crystal  space group  case  theory  result
Rb$_2$SiF$_6$  Fm$\bar{3}$m  +1% uniaxial strain along [111]  vdW-DF  strain energy 0.104 meV atom⁻¹; uniaxial stress (tension positive) 0.184 GPa
ordered BiSbSe$_{1.5}$Te$_{1.5}$  Cm  +3.38% shear strain between [001] and [010]  PBE+D4  strain energy 3.167 meV atom⁻¹; tangential stress 0.976 GPa
erniggliite (Tl$_2$As$_2$SnS$_6$)  -  -2.4% biaxial strain in the (0001) plane  PET-OMAD-S (machine-learned potential)  strain energy 8.168 meV atom⁻¹; avg. in-plane stress (+ = tension) -2.086 GPa
Pb$_7$S$_4$Se$_3$  R$\bar{3}$m  -1% uniaxial strain along [11-20]  DFT (PBE)  strain energy 0.543 meV atom⁻¹; uniaxial stress (tension positive) -0.616 GPa